Calculated properties

## Zn2FeSbO6 (space group R3)
r²SCAN+U results
electrons per atom (filled shells, Zn 3d): 9.9
band centre from the valence band top (filled shells, Zn 3d): -4.29 eV
electrons per atom (filled shells, Fe 3d): 5.6
band centre from the valence band top (filled shells, Fe 3d): -5.77 eV
electrons per atom (filled shells, Sb 5s): 0.7
band centre from the valence band top (filled shells, Sb 5s): -8.26 eV

## MnSe₅Sr₂Zr (space group Cmc2₁)
r²SCAN+rVV10 results
hole mass (along c): 1.1 m_e
hole mass (along b): 2.1 m_e
hole mass (along a): 8.7 m_e

## Ba₈Bi₅Se (space group I4̄)
r²SCAN+rVV10 results
electrons per atom (filled shells, Se 4p): 5.4
band centre from the Fermi level (filled shells, Se 4p): -2.41 eV

## LiAc4RhO8 (space group Cmmm)
r2SCAN results
hole mass (along b): 12 m_e
hole mass (along a): 23 m_e